Simulation summary

With rev-vdW-DF2, we obtain for ordered GeSe0.75Te0.25 in P4mm, #99 a density of 5.648 g/cm³, a mean distance to the nearest neighbour of 2.646 Å, a lattice constant a of 4.066 Å, a lattice constant c of 11.65 Å and a mean distance from the Ge site to its 6 nearest neighbours of 2.897 Å.
With PBE+D3(BJ), we obtain for TaSnS2Se2 in P3m1, #156 a density of 6.734 g/cm³, a mean distance to the nearest neighbour of 2.584 Å, a lattice constant a of 3.499 Å, a lattice constant c of 12.14 Å and a mean distance from the Ta site to its 6 nearest neighbours of 2.563 Å.
With rev-vdW-DF2, we obtain for GeTe3O in Cm, #8 a density of 5.784 g/cm³, a mean distance to the nearest neighbour of 2.398 Å, a lattice constant a of 14.85 Å, a lattice constant b of 4.171 Å, a lattice constant c of 9.842 Å and a β of the conventional cell of 117.3 °.
In experiments on V2O5 (Pmmn), the density is 3.357 g/cm³. With PBE, we obtain for V2O5 in I4/mmm, #139 a density of 2.745 g/cm³, a mean distance to the nearest neighbour of 1.795 Å, a lattice constant a of 4.991 Å, a lattice constant c of 8.833 Å and a mean distance from the V site to its 5 nearest neighbours of 1.809 Å.
With PBE, we obtain for Sn2NiAg in P-3m1, #164 a density of 8.244 g/cm³, a mean distance to the nearest neighbour of 2.662 Å, a lattice constant a of 4.140 Å, a lattice constant c of 5.481 Å and a mean distance from the Ag site to its 8 nearest neighbours of 2.856 Å.
Calculations on Ge3Sn in P-4m2 with r²SCAN yield a density of 5.420 g/cm³, a mean distance to the nearest neighbour of 2.530 Å, a lattice constant a of 4.171 Å, a lattice constant c of 5.928 Å and a mean distance from the Sn site to its 4 nearest neighbours of 2.620 Å.
With PBEsol, we obtain for PbGeO2 in Cmc2_1, #36 a density of 8.129 g/cm³, a mean distance to the nearest neighbour of 1.987 Å, a lattice constant a of 4.785 Å, a lattice constant b of 4.984 Å and a mean distance from the Pb site to its 5 nearest neighbours of 2.509 Å.
With r2SCAN+D3(BJ), we obtain for ordered AlTe0.5Se0.5 in P3m1, #156 a density of 3.873 g/cm³, a mean distance to the nearest neighbour of 2.544 Å, a lattice constant a of 3.912 Å and a mean distance from the Al site to its 4 nearest neighbours of 2.561 Å.
With PBEsol, we obtain for ordered Cs0.5Li0.5HO in Pm, #6 a density of 3.178 g/cm³, a mean distance to the nearest neighbour of 1.450 Å, a lattice constant a of 4.773 Å, a lattice constant b of 3.697 Å, a lattice constant c of 5.157 Å and a β of the conventional cell of 93.20 °.
Experimentally, unstrained Ag2O (Pn-3m) has a density of 7143 kg/m³ (290 K). With PBEsol, we obtain for cubic Ag2O in Pn-3m (-1.6% biaxial strain in the (110) plane) a density of 7.399 g/cm³, a mean distance to the nearest neighbour of 2.037 Å, a shortest distance from Ag to its first shell of neighbours of 2.036 Å, a longest distance from Ag to its first shell of neighbours of 2.040 Å and a strain normal to the (110) plane of 3.233 %.
With PBE, we obtain for Nb2AlAsS4 in P-3m1, #164 a density of 4.582 g/cm³, a mean distance to the nearest neighbour of 2.451 Å, a lattice constant a of 3.268 Å, a lattice constant c of 16.30 Å and a mean distance from the Al site to its 2 nearest neighbours of 2.399 Å.
Calculations on GeBiSbS4 in Cm, #8 with rev-vdW-DF2 yield a density of 5.268 g/cm³, a mean distance to the nearest neighbour of 2.646 Å, a lattice constant a of 25.35 Å, a lattice constant b of 3.911 Å, a lattice constant c of 6.786 Å and a β of the conventional cell of 95.03 °.